| Compound | Functional | Remark | Cahill-Pohl minimum thermal conductivity at 300 K [W/(m K)] | Cahill-Pohl minimum thermal conductivity at high temperature [W/(m K)] | Longitudinal speed of sound [km/s] | Transverse speed of sound [km/s] |
|---|---|---|---|---|---|---|
| amorphous Ge0.15As0.1Te0.46Se0.29 | r2SCAN+rVV10 | a learned potential made the glass; its conductivities tend to be high | 0.24 | 0.24 | 2.14 | 1.15 |
| amorphous Mg0.38Al0.31Si0.31O1.47 | r2SCAN+rVV10 | a learned potential made the glass | 1.3 | 1.6 | 6.98 | 3.84 |